According to HSE06-D3(BJ)//r²SCAN+rVV10, the etch step (*O)3SiF + H2O(g) → (*O)2SiF(OH) + *OH (H2O breaking the Si-O back bond) on α-cristobalite SiO2(101) with 4.9 NH2 per nm² (1.63 nm² cell) (remark: the surface is metastable, as it has a lower form) has a calculated gap between the highest occupied and lowest unoccupied levels of the thin slab before reaction, including surface states of 5.92 eV, a position of the slab's highest filled level prior to reaction, with the vacuum level set to zero of -6.62 eV, an E_LUMO (slab, before reaction, vs. vacuum) of -0.70 eV, a calculated Eg of the thin slab at the TS, surface states included of 6.12 eV and a calculated HOMO–LUMO gap of the thin slab with the reaction products adsorbed, including surface states of 6.10 eV.